| compound | space group | system | method | ΔE_hydrolysis (to H₂Se) [eV per H₂O] |
|---|---|---|---|---|
| CdMg₃Se₄ | P4̄3m | anion: Se | r²SCAN+rVV10 | -0.40 |
| ZnCd₂Te₂Se | Cmc2₁ | anion: Se | r²SCAN+rVV10 | 0.48 |